NbWPd2Si2 (P21/m), Cd substituting for Pd (site 1 of 2), 1 in 8 | DFT (PBEsol) | density of states within about 0.4 eV of the Fermi energy 0.464 states/eV per atom
V₇Si(100) surface (I4/mmm), 10.5 Å thick film | r2SCAN meta-GGA | density of states within about 0.2 eV of the Fermi energy 1.238 states/eV per atom
Nb₃Ca₂O₈ (C2/m), neutral Ca vacancy, periodic cell with 26 atoms | r2SCAN+rVV10 | density of states within about 0.4 eV of the Fermi energy 0.066 states/eV per atom
VHf₂C₃(10-10) surface (P-3m1), 8.2 Å thick film | r2SCAN meta-GGA | workfunction 3.30 eV
Pt₃CoIr₄Sr₈ (R3m) | SevenNet-l3i5 (machine-learned potential) | incompressibility 17 GPa
Ni₃Ti₂Si₄(11-20) surface (P-3m1), 7.6 Å thick film | DFT (PBEsol) | workfunction 4.49 eV
HgCd₄S₃Te₂ (Cm), Bi-on-Te substitution (next to 2 Cd and 2 Hg), 1-in-6 replacement | r2SCAN meta-GGA | unit-cell edge length a 14.54 Å | lattice constant b 4.254 Å | c 10.73 Å | ⟨d_NN⟩ (dopant site, 4-fold coordination) 2.833 Å | change in cell volume per atom 0.124 %
Zn8Se4Te3S (R3m) | AM05 | electron band mass 0.10 m_e
In4SnTe5 (I4/mmm) | r2SCAN meta-GGA | V/N 30.7 A^3/atom
InAl4AsP4 (Imm2) | DFT (PBEsol) | V/N 21.8 A^3/atom
Zr2NiZn3, (10-10) film, about 9 Å thick (on the ordered crystal's own axes), with Ag for the outermost Zn | r2SCAN meta-GGA | net spin moment 0.34 Bohr magnetons per atom
InNaSi₂O₆(001) surface (C2/c), 10.3 Å thick film | r2SCAN+D3(BJ)+SOC (remark: doubtful: it includes the strain energy of another functional's geometry) | surface energy 1.57 J/m²
Nb2MoSe6 (C2/m), sheet, 2 layers | rVV10 | density of states within about 0.2 eV of the Fermi energy 0.332 states/eV per atom
Cu₄Rh₃(110) surface (I4/mmm), 3.8 Å thick film | PET-OMat-S (machine-learned potential) | surface energy 1.96 J/m²
AlPdLu (P31m) | rev-vdW-DF2 | density of states within about 0.4 eV of the Fermi energy 0.620 states/eV per atom
GaCuAuSc(110) surface (F-43m), 4.5 Å thick film | r2SCAN meta-GGA | surface energy 1.23 J/m²
PtTe(10-10) surface (P6₃/mmc), 11.0 Å thick film | r2SCAN meta-GGA | workfunction 4.76 eV
Sb₄S₃SeTe₂ (Cm), Sn-on-Sb substitution (next to 6 Te), 1-in-12 replacement | r2SCAN+D3(BJ) | energy of substitution -0.17 eV
V (Pm-3n), neutral vacancy (12-fold site), 32-site supercell, all Δμ = 0 relative to the elemental phases | r2SCAN meta-GGA | E_f 2.72 eV
Pt₃VLa₂Si₄ (P-4m2), Zn-on-Si substitution (site 2 of 3), 1-in-16 replacement | r2SCAN meta-GGA | energy of substitution 0.54 eV
B11 AgTi(101) surface (P4/nmm), 8.1 Å thick film | r2SCAN+SOC (remark: doubtful: it includes the strain energy of another functional's geometry) | surface energy 1.82 J/m²
NiIrBaSi₂ (I-4m2), Pt-on-Ni substitution, 1-in-5 replacement | DFT (PBEsol) | energy of substitution -0.77 eV
VTaTi₂N₂ (P4mm) | r2SCAN meta-GGA | calculated energy band gap 0.00 eV
Ga₂CuPdCa(100) surface (I-4m2), 4.2 Å thick film | DFT (PBEsol) | surface energy 1.06 J/m²
Bi₃GaIn₂ (P2/m) | DFT (PBEsol) | V/N 27.3 A^3/atom
Zn₄CdSe₃Te₂ (Imm2) | N12-SX | calculated minimum direct energy gap 1.868 eV
SnIn₂Au₂Sb (P-4m2) | r2SCAN+SOC | density of states within about 0.4 eV of the Fermi energy 0.371 states/eV per atom
PtYCa₂Sr (P4/mmm), neutral Sr vacancy, periodic cell with 30 atoms | WC | density of states within about 0.4 eV of the Fermi energy 0.732 states/eV per atom
GdCsS₂ (R-3m), Ba-on-Cs substitution, 1-in-7 replacement | optPBE-vdW (remark: doubtful: it includes the strain energy of another functional's geometry) | energy of substitution -0.25 eV
Sn₆AuCo(11-20) surface (R-3), 12.6 Å thick film | DFT (PBEsol) | workfunction 4.17 eV
CoY₇I₁₂ (R-3), Lu-on-Y substitution (6-fold site), 14.3% Lu doping | r2SCAN meta-GGA | calculated widest DOS gap near the Fermi level E_F 1.200 eV | calculated energy of the lowest unoccupied state relative to the highest occupied state 0.554 eV
Ni₃Mg (P-4m2), neutral Mg-on-Ni antisite defect (16-fold site), periodic cell with 24 atoms | DFT (PBEsol) | density of states within about 0.4 eV of the Fermi energy 0.956 states/eV per atom